First-principles data

Sc₄As₂PSe (P4/mmm, tetragonal) | HSE06 | calculated E_gap 0.00 eV
La₂Se₂HF (P6̄m2, hexagonal), scandium replacing lanthanum (Sc_La) (next to 3 H), site fraction 1/8 | PBE0 | calculated largest eigenvalue gap in the neighborhood of the Fermi level 2.995 eV | calculated E_gap (HOMO-LUMO) 2.995 eV
Pd₂Au₂Al (I4/mmm, tetragonal), (110) slab, slab thickness = 8.2 Å | HSE06 (remark: doubtful: it includes the strain energy of another functional's geometry) | surface formation energy 1.18 J/m²
Sc₄Ir₂Si, (0001)-oriented slab, ~15 Å thick, indexed on the ordered crystal's axes | LDA | DOS near E_F (about ±0.2 eV) 0.555 states/eV per atom
WMoIrAg (Pmm2), (010) surface, 20.2 Å film | r2SCAN+SOC | DOS near E_F (about ±0.2 eV) 0.739 states/eV per atom
HfSi, (001)-oriented slab, film thickness ~8 Å | LDA | DOS near E_F (about ±0.2 eV) 0.811 states/eV per atom
Na2ZnSiSe4 (I-4), (100) surface, 16.6 Å film | vdW-DF3-opt1 | ionization potential (IP) 5.88 eV
HfPd₂Au₆, (100)-oriented slab, thickness ≈ 12 Å, indices referred to the ordered cell, Ag substituted for the outermost Au | PBEsol | mean NN distance 2.806 angstrom | thickness d from the bottommost to the topmost atom 10.73 angstrom | distance from a substituted site to the nearest host atom in the film 2.775 angstrom
Mg₄TaNbO₉ (P3c1, trigonal) | SCAN (remark: doubtful: it includes the strain energy of another functional's geometry) | ΔE_mix vs. P3̄c1 Mg₄Ta₂O₉ and P3̄c1 Mg₄Nb₂O₉ -0.337 meV atom⁻¹
WZnAl2 (I-4m2), (100) surface, 7.4 Å film | PET-MAD-S 1.6 (machine-learned potential) | surface formation energy 2.36 J/m²
CsHgBrI₂ (P2₁/m, monoclinic), (001) slab, slab thickness = 8.2 Å | HISS | calculated E_gap 3.85 eV
LaNbPO (P4/nmm), (100) surface, 8.0 Å film | r2SCAN | mean NN distance 2.389 angstrom | film thickness (nucleus to nucleus) 6.122 angstrom | shortest nearest-neighbor distance 2.268 angstrom
ordered ZrTe₀.₇₅Se₀.₂₅ (Pm, monoclinic) | HSE06 | bulk modulus B_0 99 GPa
Sc₄PAsBiSb (Imma, orthorhombic) | r2SCAN | E_f -1.27 eV per atom
TaW5Mo2 (I4/mmm), neutral Mo-on-W antisite (next to 8 W), 32-atom cell | r2SCAN | average outward relaxation of the first-neighbor shell around the defect -0.003 angstrom | maximum host-atom displacement 0.003 angstrom
LuH₂O₂Cl (P2₁/m, monoclinic), (010) slab, slab thickness = 3.5 Å | HSE12 | calculated E_gap 6.38 eV
Pt₃Al (P4/mbm, tetragonal) | PBEsol | volume 14.5 Å³ per atom
Zr₄RhCo (I422, tetragonal), neutral interstitial boron (Bᵢ), 24-atom cell, μ_i = μ_i(pure element) | r2SCAN+SOC (remark: doubtful: it includes the strain energy of another functional's geometry) | ΔE_f -0.22 eV
Sc₃Ru₂Co (C2/m, monoclinic) | r2SCAN | DOS near E_F (about ±0.4 eV) 0.722 states/eV per atom
BeSnSb₂, (110)-oriented slab, thickness ≈ 11 Å, indices referred to the ordered cell, Bi substituted for the outermost Sb | v2-sregTM | DOS near E_F (about ±0.2 eV) 0.075 states/eV per atom
ordered AgInTe₁.₅Se₀.₅ (C2, monoclinic) | r2SCAN | volume 32.5 Å³ per atom
SrFeRuO₆ (P312, trigonal) | MGGAC | net magnetization 0.67 μ_B/atom
Rb₂AgBr₃ (Pnma, orthorhombic), platinum replacing silver (Pt_Ag), site fraction 1/8 | r2SCAN+rVV10 | calculated largest eigenvalue gap in the neighborhood of the Fermi level 0.878 eV | calculated E_gap (HOMO-LUMO) 0.828 eV
Fe5Al3B2 (P4/mbm), O substituting for B, 12.5% O | HSE06 (remark: doubtful: the cell isn't fully relaxed) | DOS near E_F (about ±0.4 eV) 0.253 states/eV per atom | spin polarisation of the electronic states near the Fermi level -24.84 % | total spin magnetic moment of the cell 47.91 μB | largest on-site spin moment 3.009 μB
Rb₂MnF₄ (C2/m, monoclinic), bismuth replacing manganese (Bi_Mn), site fraction 1/4 | PBEsol+U | total spin magnetic moment of the cell 4 μB | largest on-site spin moment 4.636 μB
Sr₂CuP₂O₈ (C2/m, monoclinic), (001) slab, slab thickness = 6.3 Å | r2SCAN+D3(BJ)-ATM (remark: not the ground state) | electron affinity χ 4.54 eV
RbHS (R3m, rhombohedral), neutral sulfur self-interstitial (Sᵢ), 36-atom cell, μ_i = μ_i(pure element) | HSE06 (remark: doubtful: it includes the strain energy of another functional's geometry) | ΔE_f 0.85 eV
FeB2 (P63/mmc) | AM05 | DOS near E_F (about ±0.2 eV) 0.443 states/eV per atom
Mg3Cd4S6Se (Cm) | r2SCAN | calculated largest eigenvalue gap in the neighborhood of the Fermi level 2.084 eV | calculated E_gap (HOMO-LUMO) 2.084 eV
A15 Nb₃Ge, lithium replacing germanium (Li_Ge), 12.5% Li-doped | HISS (remark: doubtful: the average over energy may be far from the value at the Fermi level itself, and can even change the other way) | DOS near E_F (about ±0.4 eV) 0.782 states/eV per atom
ZrNbMoN₃ (P3̄m1, trigonal), titanium replacing molybdenum (Ti_Mo), site fraction 1/8 | r2SCAN | unit cell dimension a 2.998 angstrom | c-axis lattice parameter 16.68 angstrom | mean dopant–neighbour distance over the 6 closest atoms 2.171 angstrom | volume change per atom -0.317 %
Sn₂PSe₂ (C2/m, monoclinic) | r2SCAN+D3(BJ) | DOS near E_F (about ±0.4 eV) 0.221 states/eV per atom